Calculated properties

diamond cubic Si, Pt_Si–F_i center, charge 0, spin 1/2, about Cs symmetry, nucleus: Si with 4 Si at 2.33 to 2.36 Å, 3.86 Å from the atom with the most spin, mean of 2 alike | DFT-HSE06 (remark: sensitive to the k-mesh; the isotropic part lacks core polarization) | isotropic ²⁹Si hyperfine coupling a -21.7 MHz | axial ²⁹Si hyperfine coupling b (A∥ = a + 2b) -3.12 MHz